compound; space group; case; theory; remark; result
TaHfWMo; P4mm; constrained to the TaNbWMo lattice; SCAN+rVV10; -; "density of states within about 0.2 eV of the Fermi energy 1.049 states/eV per atom; avg. Fermi velocity vF 5.372 10⁵ m/s"
ScGaSb2Te6; R3m; -; DFT-LDA; doubtful; density of states within about 0.2 eV of the Fermi energy 0.347 states/eV per atom
CaCu2In; P4/mmm; -; MS2; -; "density of states within about 0.2 eV of the Fermi energy 0.392 states/eV per atom; avg. Fermi velocity vF 7.737 10⁵ m/s"
Ga2SbBi; I-42d; -; revTPSS; -; density of states within about 0.2 eV of the Fermi energy 0.035 states/eV per atom